First-principles data

Task: estimate the LDA + Kubo-Greenwood on PBEsol geometries result for antisite disorder in RuAl in Pm-3m (long-range order parameter 0.51, where 1 is ordered and 0 random, atoms at rest, averaged over directions) (remark: not checked against measurements; run without spin, though such a defect may be magnetic).
Answer: residual resistivity ρ0 222 μΩ·cm

Q: What does r²SCAN with HSE06 band edges give for the point defect Ta_La in hexagonal lanthanum oxide in P-3m1 (remark: spin-orbit coupling matters here, and is left out; less sure for a partly filled d or f shell; r2SCAN misplaces the host's 4f levels; the host's gap may be too narrow)?
A: The (2−/0) charge transition level above the VBM is 4.61 eV and the (2−/0) charge transition level below the CBM is 0.68 eV.

Task: estimate the DFT (PBEsol) result for Mg-Ti co-doped wurtzite AlN with 8.33% Mg and 8.33% Ti on the cation sites ((0001) layer, -3% biaxial strain, one quasi-random Al40Mg4Ti4N48 structure, lowest polarization-inversion path found with no constraint on the path, 48 formula units) (remark: not checked against measurements).
Answer: activation barrier for ferroelectric switching 89.2 meV per formula unit

Task: estimate the r²SCAN + T-matrix and Boltzmann transport result for the point defect Er_Si in beta-silicon nitride (charge -1, defect conc. 1E20 cm-3, w/o free-carrier scattering) (remark: this method missed its lab check on dopants that give free carriers; the defect's scattering is probably a little low; this method makes the pure crystal's conductivity far too high).
Answer: κ_lat perpendicular to c at 300 K 37.9 W/m-K and c-axis lattice thermal conductivity κL at 300 K 71.4 W/m-K

Task: estimate the r²SCAN+rVV10 result for substitutional Ga on the In site in freestanding InSe monolayer.
Answer: equilibrium charge state at midgap 0.00 e

Task: estimate the r²SCAN+rVV10 result for CH3F adsorbed on amorphous Al2O3 with 7.2 OH per nm² (coverage 0.90 per nm², intact) (remark: one small patch, and a learned potential made the glass; the surface is metastable, as it has a lower form).
Answer: net atoms-in-molecules (Bader) charge on the adsorbate -0.02 e and adsorbate-induced shift of the vacuum level -0.52 eV

Q: What does HISS give for a trivalent silicon center bonded to one Si and two O atoms near the interface in SiO2-covered Si0.75Ge0.25(110) strained to match Si (1.4 Å into the amorphous SiO2 from interface 1, total charge 0, reaction: Si-H + H2O → Si-OH + H2) (remark: one path at one site in one model; not checked against measurements)?
A: The E_rel of the initial state (ref. charge-neutral passivated site alone and free H2O) is -0.29 eV and the transition state (TS) energy with the non-interacting neutral passivated defect and H2O gas molecule as the reference is 1.59 eV.

Q: What does r²SCAN-D4//ωB97X-D3(BJ) give for the gas-phase dissociation BH2(OiPr) → BH2 + OiPr (remark: not checked against measurements)?
A: The energy required to break the bond at T = 0 K is 5.76 eV.

Q: What does transition-state theory on optB88-vdW//r²SCAN+rVV10 give for bis(ethylcyclopentadienyl)ruthenium adsorbed on a full inhibitor layer of 3-hexyne (bound by hexyne + H* → C6H11*; 2.7 per nm²) on amorphous TiO2 with 4.1 OH/nm² (simulation cell cross-section 1.46 nm²) (remark: not checked against measurements; one patch of a glass that a learned potential made; with estimated vibrations)?
A: The activation energy of non-dissociative desorption at 250 °C (Arrhenius) is 0.80 eV, the decadic logarithm of the molecular desorption rate constant in s⁻¹ at 150 °C is 8.7, the decadic logarithm of the molecular desorption rate constant in s⁻¹ at 250 °C is 10.5 and the decadic logarithm of the molecular desorption rate constant in s⁻¹ at 350 °C is 11.8.

Q: What does RPBE//rev-vdW-DF2 give for N2 on the (111) surface of rhodium precovered with 9.9 oxygen atoms per nm² (cell cross-section 1.01 nm^2) (remark: the same calculation in rev-vdW-DF2 missed its lab check on clean surfaces; the search may have missed a lower arrangement of the layer)?
A: The binding energy to the surface (negative if bound) is 0.06 eV.

Task: estimate the PBE0-D3(BJ) result for the gas-phase reaction BMe2(OMe) → BMe(OMe) + Me.
Answer: d(B-C) to the leaving ligand in the reactant 1.576 Å, total Wiberg-Mayer bond index to the leaving ligand 1.00, compliance-based force constant of the bond that breaks 359 N/m, net charge on the dissociating ligand in the undissociated reactant from Bader analysis -0.67 e and De to unrelaxed fragments 483 kJ mol⁻¹

Task: estimate the HSE06 on r²SCAN+rVV10 geometries result for orthorhombic antipolar Hf0.5Zr0.5O2 (space group No. 61, Pbca) containing gadolinium on 6.25% of its cation sites and charge-balancing oxygen vacancies on 1.56% of its O sites (epitaxial constraint: polar phase (001), biaxial strain +1%, orientation of lowest energy for this phase, 1 SQS, Hf15Zr15Gd2O63) (remark: not checked against measurements; 4f levels left out).
Answer: calculated energy band gap (counting any defect levels) 5.06 eV